Simulation summary

When a neutral missing nitrogen atom (V_N) (site 3 of 3) in C3 Hf5 N3 Ti1 [P3m1] (36-atom cell) is calculated with r²SCAN+rVV10+SOC, the DOS near E_F (about ±0.4 eV) is 0.250 states/eV per atom.
When neutral silicon on the gallium site (Si_Ga) in Ga1 Si2 Ta5 [I4/mcm] (32-atom cell) is calculated with SCAN+rVV10, the DOS near E_F (about ±0.4 eV) is 0.278 states/eV per atom.
When lead replacing zirconium (Pb_Zr) (site 1 of 4) in Hf1 Mo1 N6 Zr4 [P3m1] (1 in 16) is calculated with WC, the DOS near E_F (about ±0.4 eV) is 0.381 states/eV per atom.
When a neutral sulfur self-interstitial (S_i) in La5 Pb3 S1 [P6_3/mcm] (36-atom cell) is calculated with vdW-DF3-opt2, the DOS near E_F (about ±0.4 eV) is 0.689 states/eV per atom.
We ran r²SCAN on I substituting for Se (next to 2 Ca and 4 La) in CaLa3Se4 [Cmmm] (1 in 16) and found that its DOS near E_F (about ±0.4 eV) is 0.531 states/eV per atom.
We ran r²SCAN on a neutral missing nickel atom (V_Ni) (site 2 of 3) in Fe1 Ni2 Pt3 [Cmmm] (36-atom cell) and found that its DOS near E_F (about ±0.4 eV) is 0.782 states/eV per atom, its electron spin polarization in an energy window around E_F is -54.84 %, its total spin moment per cell is 36.86 μB and its maximum local spin moment is 3.449 μB.
We ran PBEsol on copper replacing cobalt (Cu_Co) (site 1 of 2) in G-phase Ti6Co7Al16 (1 in 7) and found that its DOS near E_F (about ±0.4 eV) is 0.622 states/eV per atom.
When a neutral missing nickel atom (V_Ni) (site 1 of 4) in Ge4 Ni7 [P-6m2] (33-atom cell) is calculated with r²SCAN, the DOS near E_F (about ±0.4 eV) is 0.525 states/eV per atom.
We ran r²SCAN on Au3 Cu1 In5 Sn3 [Cm] and found that its DOS near E_F (about ±0.4 eV) is 0.318 states/eV per atom and its mixing energy relative to Au4In5Sn3 and Cu4In5Sn3 in the I-42m structure is 3.929 meV atom⁻¹.
When neutral niobium on the rhodium site (Nb_Rh) (site 1 of 4) in Nb3 Rh7 [P-1] (30-atom cell) is calculated with r²SCAN, the DOS near E_F (about ±0.4 eV) is 0.681 states/eV per atom.
When Si4 Ta3 Ti2 [P2_1/c] is calculated with rMS-RPBEl, the DOS near E_F (about ±0.4 eV) is 0.417 states/eV per atom.
We ran HISS on a neutral missing silver atom (V_Ag) in Ag1 Pt5 [P4/mmm] (24-atom cell) and found that its DOS near E_F (about ±0.4 eV) is 0.855 states/eV per atom.
When 4Hb-TaSe2 is calculated with HSE03, the DOS near E_F (about ±0.4 eV) is 0.479 states/eV per atom.
When lead replacing zirconium (Pb_Zr) (site 1 of 3) in Hf1 N6 Zr5 [P-6m2] (1 in 20) is calculated with HSE06, the DOS near E_F (about ±0.4 eV) is 0.210 states/eV per atom.
When B3 C1 V3 [Cmcm] is calculated with r²SCAN+D3(BJ), the DOS near E_F (about ±0.4 eV) is 0.388 states/eV per atom.
When Sc substituting for Co in Co2ZrSi2 [I4/mmm] (1 in 10) is calculated with HSE06, the DOS near E_F (about ±0.4 eV) is 0.323 states/eV per atom.